{"compound": "HfGa7", "space_group": "Fm-3m", "system": "Sn substituting for Ga (next to 12 Ga), 1 in 28", "method": "DFT-PBEsol", "density of states within about 0.4 eV of the Fermi energy [states/eV per atom]": 0.474}
{"compound": "InZn₆Cu₆", "space_group": "C2/m, monoclinic", "system": "neutral In antisite on the Cu site (In(Cu)) (site 2 of 2), 26-atom supercell", "method": "DFT (LDA)", "density of states within about 0.4 eV of the Fermi energy [states/eV per atom]": 0.218}
{"compound": "Pt7Ag5", "space_group": "P2/m", "system": "Zn substituting for Ag (next to 5 Ag and 7 Pt), 1 in 10", "method": "DFT-r2SCAN", "density of states within about 0.4 eV of the Fermi energy [states/eV per atom]": 0.761}
{"compound": "Ni₃Ca₂P₄", "space_group": "P4̄m2, tetragonal", "system": "neutral vacant Ca site (Va(Ca)), 36-atom supercell", "method": "DFT (LDA)", "density of states within about 0.4 eV of the Fermi energy [states/eV per atom]": 0.551}
{"compound": "SrPd2Sb", "space_group": "Pmmn", "method": "r2SCAN+SOC", "density of states within about 0.4 eV of the Fermi energy [states/eV per atom]": 0.416}
{"compound": "Al₄Cu₁₅Ag", "space_group": "P4/mmm, tetragonal", "method": "r2SCAN+rVV10", "density of states within about 0.4 eV of the Fermi energy [states/eV per atom]": 0.299}
{"compound": "Pt₄TiS₃Se₇", "space_group": "P3m1, trigonal", "system": "I at the S position (I(S)) (site 1 of 3), on 1 of 9 sublattice sites", "method": "DFT-r2SCAN", "density of states within about 0.4 eV of the Fermi energy [states/eV per atom]": 0.264}
{"compound": "MnV₁₀", "space_group": "C2/m, monoclinic", "method": "r2SCAN+rVV10", "density of states within about 0.4 eV of the Fermi energy [states/eV per atom]": 1.352}
{"compound": "In3Ga3P2Sb4", "space_group": "Cm", "method": "DFT (LDA)", "density of states within about 0.4 eV of the Fermi energy [states/eV per atom]": 0.125}
{"compound": "Al4NAs3", "space_group": "C2", "system": "neutral N-on-As antisite (site 1 of 2), 48-atom cell", "method": "DFT-r2SCAN", "density of states within about 0.4 eV of the Fermi energy [states/eV per atom]": 0.118}
{"compound": "Cd5Pb3S2Se2Te4", "space_group": "Fmmm", "method": "DFT (LDA)", "density of states within about 0.4 eV of the Fermi energy [states/eV per atom]": 0.218}
{"compound": "Sc2Ir5B4", "space_group": "Fmmm", "method": "r2SCAN+SOC", "density of states within about 0.4 eV of the Fermi energy [states/eV per atom]": 0.295}
{"compound": "B11 AgTi", "system": "Sb at the Ti position (Sb(Ti)), on 1 of 16 sublattice sites", "method": "vdW-DF-cx", "density of states within about 0.4 eV of the Fermi energy [states/eV per atom]": 0.634}
{"compound": "Sc₄GeSe₃", "space_group": "I4/mmm, tetragonal", "system": "neutral N in an interstitial position (Nᵢ), 32-atom supercell", "method": "vdW-DF-C09", "density of states within about 0.4 eV of the Fermi energy [states/eV per atom]": 0.382}
{"compound": "Ir₂MoTa", "space_group": "P4/mmm, tetragonal", "system": "neutral vacant Ir site (Va(Ir)), 32-atom supercell", "method": "r2SCAN+SOC", "density of states within about 0.4 eV of the Fermi energy [states/eV per atom]": 0.739}
{"compound": "In₃Cu₂Ag₇", "space_group": "Pm, monoclinic", "method": "DFT-PBEsol", "density of states within about 0.4 eV of the Fermi energy [states/eV per atom]": 0.292}
{"compound": "GeSiCSn", "space_group": "Pmc2₁, orthorhombic", "system": "Ga at the Si position (Ga(Si)), on 1 of 8 sublattice sites", "method": "DFT-PBEsol", "density of states within about 0.4 eV of the Fermi energy [states/eV per atom]": 0.095}
{"compound": "Ba2Pt3", "space_group": "C2/c", "system": "neutral Pt vacancy (site 1 of 2), 30-atom cell", "method": "DFT-r2SCAN", "density of states within about 0.4 eV of the Fermi energy [states/eV per atom]": 0.334}
{"compound": "CuCsF₃", "space_group": "I4/mcm, tetragonal", "method": "DFT-HSE06", "density of states within about 0.4 eV of the Fermi energy [states/eV per atom]": 0.145}
{"compound": "MgSr₂Ba", "space_group": "C2/m, monoclinic", "method": "HISS", "density of states within about 0.4 eV of the Fermi energy [states/eV per atom]": 0.960}
{"compound": "La2Ni3ZnSi4", "space_group": "C222", "method": "DFT-PBEsol", "density of states within about 0.4 eV of the Fermi energy [states/eV per atom]": 0.437}
{"compound": "Bi₃YLa₃Sb", "space_group": "Amm2, orthorhombic", "method": "MVS", "density of states within about 0.4 eV of the Fermi energy [states/eV per atom]": 0.085}
{"compound": "AuAg₃Y₂Mg₂", "space_group": "I4mm, tetragonal", "method": "r2SCAN+SOC", "density of states within about 0.4 eV of the Fermi energy [states/eV per atom]": 0.513, "energy of mixing ΔE_mix (reference states: MgYAu₂ and MgYAg₂, both in space group P4/mmm) [meV per atom]": -8.952}
{"compound": "GaAg₃Te₄", "space_group": "I4̄2m, tetragonal", "system": "Se at the Te position (Se(Te)), on 1 of 16 sublattice sites", "method": "DFT (LDA)", "density of states within about 0.4 eV of the Fermi energy [states/eV per atom]": 0.575}